First-principles data

- amorphous InGaZnO4 of low density (4.75 g/cm³), Ga atom (bonded to 4 O at 1.81 to 1.91 Å) (the higher in coupling of 2 such), defect-free, quenched sample 1: r2SCAN (remark: such values missed their lab check; a learned potential made the glass) NQCC C_Q for Ga-71 -17.9 MHz, asymmetry ηQ of the quadrupole coupling tensor 0.65